{"compound": "tetragonal BeHg₃Te₄", "space_group": "I-42m", "method": "rVV10", "wavenumber of the lowest-lying optical phonon at the Brillouin zone centre (negative if imaginary) [cm⁻¹]": 17.39}
{"compound": "alpha-GeTe", "space_group": "R3m", "system": "+1.5% shear strain between [0001] and [1-100]", "method": "PET-OMAD-S (machine-learned potential)", "wavenumber of the lowest-lying optical phonon at the Brillouin zone centre (negative if imaginary) [cm⁻¹]": 72.41}
{"compound": "orthorhombic V₂TiWS₈", "space_group": "Pmm2", "method": "rVV10", "wavenumber of the lowest-lying optical phonon at the Brillouin zone centre (negative if imaginary) [cm⁻¹]": 25.03}
{"compound": "orthorhombic Mg₂GeO₄", "space_group": "Imma", "method": "PET-OMat-S (machine-learned potential)", "wavenumber of the lowest-lying optical phonon at the Brillouin zone centre (negative if imaginary) [cm⁻¹]": 163.1}